Simulation summary

Q: What does rev-vdW-DF2 give for Zr2Hf2CN3 (R-3m)?
A: The DOS within ~0.4 eV of E_F is 0.279 states/eV per atom.

Q: What does RPBE give for GaScN2 (P4/mmm)?
A: The DOS within ~0.4 eV of E_F is 0.024 states/eV per atom.

Task: estimate the PBEsol result for neutral V_{Ti} in L12 Rh3Ti (32-site supercell).
Answer: DOS within ~0.4 eV of E_F 0.968 states/eV per atom

Task: estimate the PBEsol result for a neutral W vacancy in WGeSi (Cmcm) (36-atom cell).
Answer: DOS within ~0.4 eV of E_F 0.166 states/eV per atom

Q: What does PBE give for Nb2Ta2C3N (Cmm2)?
A: The DOS within ~0.4 eV of E_F is 0.653 states/eV per atom and the ΔE_mix vs. Pmm2 TaNbN2 and Pmm2 TaNbC2 is -16.79 meV/atom.

Task: estimate the rev-vdW-DF2 result for P substituting for S (next to 6 Mo) in ZrMoCS (P-6m2) (12.5% P).
Answer: DOS within ~0.4 eV of E_F 0.465 states/eV per atom

Task: estimate the r2SCAN result for Pt2Ge3 (Pnma).
Answer: DOS within ~0.4 eV of E_F 0.241 states/eV per atom

Task: estimate the PBE result for Au3Bi3In2Sn (P3m1).
Answer: DOS within ~0.4 eV of E_F 0.431 states/eV per atom